DFT results

We ran RPBE//rev-vdW-DF2 on the reaction Mo((CH3)3CN)2(N(CH3)2)2* → Mo(CH3C(CH2)(CH3)N)((CH3)3CN)(N(CH3)2)2* + H* on Mo/N-terminated β-Mo2N(001) (remark: the program warned about an electronic state) and found that its activation barrier from the adsorbed reactant is 0.96 eV and its energy of the transition state relative to the gas-phase reactant is 0.10 eV. We ran rev-vdW-DF2 on CH3NCH2 adsorbed on Al/Co-terminated CoAl(110) (remark: this method missed its lab check on binding energies) and found that its harmonic free energy of adsorption at 10 Pa (200 °C) is -0.66 eV, its harmonic free energy of adsorption at 10 Pa (300 °C) is -0.38 eV and its harmonic free energy of adsorption at 10 Pa (400 °C) is -0.10 eV.